r2SCAN+rVV10 predicts that In₂KCsSb₈ (P2, No. 3) has a density of 4.95 g/cm3, an E_compound − E_competing phases of 46 meV/atom and a cohesive energy Ec of 2.71 eV atom⁻¹.
HSE06 hybrid DFT predicts that LuHO (F-43m) has a wavenumber of the strongest Raman band above 50 cm⁻¹ at the HSE06 level of 1125 cm-1, a HSE06 Raman efficiency of the most intense line above 50 cm⁻¹ of 110.0 10⁻⁹ per cm and steradian, a HSE06 differential Raman cross section per unit volume summed over all non-LO lines above 50 cm⁻¹ of 166.2 10⁻⁹ per cm and steradian, an integrated intensity of the strongest Raman mode normalized to the total spectral area, calculated with HSE06 of 66 % and a highest Γ-point phonon frequency without LO–TO splitting (HSE06) of 1125 cm-1.
r2SCAN meta-GGA predicts that FeAlGe (I4mm) has a shear modulus G of 84 GPa and a Young's modulus of 209 GPa.
r2SCAN meta-GGA predicts that Sn₃Pt₁₅Ti₂ (R3̄m, No. 166) has an average volume per atom of 15.8 A^3/atom.
r2SCAN meta-GGA predicts that AuAg₆Li (P4/mmm, No. 123) has an average volume per atom of 16.9 A^3/atom.
perturbation theory (r2SCAN) gives BiAu₃La₃Sb₃ (R3c, No. 161) (temperature: 900, bands: hse06, carriers: holes, doping: 19) an electronic contribution to the dielectric constant as entered in AMSET of 24.1.
Boltzmann transport with scattering in proportion to the density of states (r2SCAN's bands fitted to HSE06's, with spin-orbit coupling) gives RbCu3O2 (P-3m1) (temperature: 600, bands: hse06, doping: 21) a Seebeck coefficient at 600 K and an electron concentration of 10²¹ cm⁻³ with a scattering rate proportional to the density of states of -59 μV/K and a p-type Seebeck coefficient S (p = 10²¹ cm⁻³, T = 600 K, τ⁻¹ ∝ DOS) of 93 μV/K.
r2SCAN meta-GGA predicts that YC (I4₁/amd, No. 141) has an E_form of -0.37 eV atom⁻¹.
r2SCAN+rVV10 gives PbCa₃S₄ (I4/mmm, No. 139) a total magnetic moment per atom of 0.00 Bohr magnetons per atom.
r2SCAN meta-GGA gives Zn₃BaO₄ (Cmc2₁, No. 36) (remark: without LO-TO splitting) a highest optical phonon frequency at Γ of 646 cm-1.
r2SCAN meta-GGA gives the (114) facet of Ni₂BaP₈ (I4/mmm, No. 139) (non-spin-polarized) (remark: perhaps lowered by a distortion) a specific surface energy of 0.41 J/m².
strained cells' levels (r2SCAN, without spin-orbit coupling) gives BeHg₂Te₃ (Cc, No. 9) (temperature: 900, bands: hse06, carriers: electrons, doping: 19) an electron DP constant of 6.0 eV.
r2SCAN+rVV10 gives Al₂CdSiN₄ (Cmc2₁, No. 36) an E_form of -1.13 eV atom⁻¹.
HSE06 hybrid DFT predicts that VO₅P (P4/n, No. 85) has a calculated Eg^dir of 3.72 eV.
r2SCAN meta-GGA predicts that ZrHfN₂ (P4/mmm, No. 123) (wavelength: 633, thickness: 10) has a smallest eigenvalue of the plasma frequency tensor of 9.07 eV, a median-to-maximum ratio of the plasma frequencies along the three principal axes of 1, a transparency bandwidth above the lowest plasmon energy of 0.21 eV, a reflectivity at 633 nm of 96 %, a localised surface plasmon Q factor (−ε1/ε2) for 633 nm light of 10.78 and a lightness index L* of 97.
r2SCAN meta-GGA predicts that Pd3TiO8 (Pm) has a total magnetic moment per atom of 0.00 Bohr magnetons per atom.